Computed values

hydrogen-terminated Si(110) surface with one H atom bonded to each topmost Si, reaction Si-H* + InMe3 → Si-InMe2* + CH4 (ligand exchange on a hydrogen-ended surface), 1.25 nm² cell by HSE06-D3(BJ)//r²SCAN+rVV10 (remark: not checked against measurements) => activation energy Ea measured from the adsorbed state 1.28 eV, energy of the activated complex with the isolated reactants taken as zero 0.71 eV, Ea,rev (from adsorbed products) 2.19 eV, effective activation barrier E_eff (maximum height of any state above any preceding state, desorption included) 1.28 eV
Si0.5Ge0.5(100)-(2×1), with one H on each dimer atom, etch step (*Ge)(*Si)(*SiH)Ge(OH) + H2O(g) + H2O(g) → (*Si)(*SiH)Ge(OH)2 + *GeH + H2O(g) (H2O breaking the Ge-Ge back bond, with a second H2O as the proton's relay), at the Ge that starts bonded to O at 1.81, Si at 2.40, Si at 2.47 and Ge at 2.45 Å, whose 2.45 Å bond breaks, 1.22 nm² cell by RPBE//r²SCAN+rVV10 (remark: r2SCAN+rVV10 missed its lab check on barriers; one random arrangement of the alloy) => Ea (from the adsorbed state) 2.09 eV, transition-state energy minus the sum of the isolated reactant energies 1.98 eV, reverse barrier height measured from the adsorbed product state 1.00 eV
Ge(111) surface with each topmost Ge atom bonded to one H atom, etch step (*Ge)GeH(OH)2 + HF(g) + H2O(g) → *GeH + GeHF(OH)2(g) + H2O(g) (HF breaking the last Ge-Ge back bond, with H2O as the proton's relay), 1.25 nm² cell by rev-vdW-DF2//r²SCAN+rVV10 (remark: r2SCAN+rVV10 missed its lab check on barriers) => Ea (from the adsorbed state) 1.61 eV, transition-state energy minus the sum of the isolated reactant energies 0.49 eV, reverse barrier height measured from the adsorbed product state 1.00 eV, ΔE_overall (maximum of later-state minus earlier-state energy, incl. desorption) 1.61 eV
clean GaN(10-10) but for one In atom in the closest like top site not directly bonded to the site, reaction CH3* + H* → CH4(g) (recombinative desorption) at two bonded surface atoms (Ga-CH3 and N-H), 1.32 nm² cell by r²SCAN+rVV10 (remark: this method missed its lab check on barriers) => barrier height 2.40 eV, activation energy of the reverse reaction starting from the adsorbed products 1.01 eV
hydroxylated α-Al2O3(0001) surface (15.3 bridging OH nm⁻²), reaction O-H* + O-SiH(NMe2)2* → (O)2SiH(NMe2)* + HNMe2 (later ligand exchange; following O-H* + SiH(NMe2)3 → O-SiH(NMe2)2* + HNMe2; the grafted Si is bonded to one O of the surface), 1.37 nm² cell by rev-vdW-DF2//r²SCAN+rVV10 (remark: r2SCAN+rVV10 missed its lab check on barriers; a higher saddle may lie on the way; a lower path may exist) => barrier height 0.76 eV
bare Ni(111), reaction MoCl5 → MoCl4* + Cl* (dissociative adsorption), 0.83 nm² cell by RPBE//r²SCAN+rVV10 (remark: r2SCAN+rVV10 missed its lab check on barriers) => Ea from the adsorbed state 0.09 eV, ΔE‡ measured from the infinitely separated reactants -1.54 eV, ΔE‡_rev 0.01 eV
otherwise hydrogen-terminated diamond(110), reaction CH3* + H* → CH4(g) (recombinative desorption) at two bonded surface atoms (C-CH3 and C-H), 1.07 nm² cell by r²SCAN+rVV10 (remark: this method missed its lab check on barriers; a higher saddle may lie on the way; the saddle covers only part of the step) => activation energy from the start of the reaction path 2.89 eV, activation energy of the reverse reaction starting from the adsorbed products 1.07 eV
a-SiO2 with 4.1 F atoms/nm², etch step (*O)2SiF2 + CF4(g) → (*O)SiF3 + *OCF3 (CF4 breaking the Si-O back bond; once the site has reacted with 1 HF), at the Si that starts bonded to F at 1.56, F at 1.57, O at 1.60 and O at 1.60 Å, whose 1.60 Å bond breaks, 1.45 nm² cell by HSE06-D3(BJ)//r²SCAN+rVV10 with a ωB97M-V cluster correction (remark: r2SCAN+rVV10 missed its lab check on barriers; one patch of a glass that a learned potential made; one site of one small amorphous model; the surface is metastable, as it has a lower form) => Ea (from the adsorbed state) 3.31 eV, transition-state energy minus the sum of the isolated reactant energies 3.12 eV, backward activation energy Ea,b 3.34 eV, overall activation energy (maximum energy increase from any state to any subsequent state) 3.31 eV
β-Si3N4(0001) with respective OH and NH surface densities of 6.0 and 6.0 nm⁻², reaction O-H* + InMe3 → O-InMe2* + CH4 (first ligand exchange), 1.50 nm² cell by r²SCAN+rVV10 (remark: this method missed its lab check on barriers) => activation energy Ea measured from the adsorbed state 0.60 eV, energy of the activated complex with the isolated reactants taken as zero -0.21 eV, Ea,rev (from adsorbed products) 1.54 eV, effective activation barrier E_eff (maximum height of any state above any preceding state, desorption included) 0.60 eV
wurtzite-phase ZnO(10-10) carrying 3.0 terminal OH/nm², 3.0 bridging OH/nm² and 3.0 H2O/nm², reaction O-H* + Zr(NMe2)4 → O-Zr(NMe2)3* + HNMe2 (first ligand exchange), 1.34 nm² cell by HSE06-D3(BJ)//r²SCAN+rVV10 (remark: r2SCAN+rVV10 missed its lab check on barriers; a barrierless path may exist; a higher saddle may lie on the way; a lower path may exist; the saddle covers only a later part of the step) => activation energy from the start of the reaction path 0.22 eV, ΔE‡ measured from the infinitely separated reactants -1.34 eV, ΔE‡_overall, largest rise from any state to a subsequent one, desorption step included 0.22 eV
amorphous silicon oxycarbide with 9% C and no H (modelled as Si42C10O64), reaction Si-C + HBr → Si-Br + H-C of one molecule with one Si-C bond, at the bond with the lowest transition state found by r²SCAN on r²SCAN+rVV10 geometries (remark: barely checked against measurements; the glass is a bond-switching model; probably about 0.2 eV too low, to judge by coupled cluster on molecules; the molecule may have easier ways to react) => barrier height from the molecule's lowest-energy configuration adjacent to the bond 1.38 eV
clean (111)B surface of GaAs with 2×2 reconstruction, reaction H2S(g) → SH* + H* (dissociative adsorption) at two atoms of one trimer (bare As and bare As), 1.66 nm² cell by r²SCAN+rVV10 (remark: this method missed its lab check on barriers) => Ea from the adsorbed state 1.70 eV, ΔE‡ measured from the infinitely separated reactants 1.47 eV, overall activation energy, largest rise from any state to a later one 1.70 eV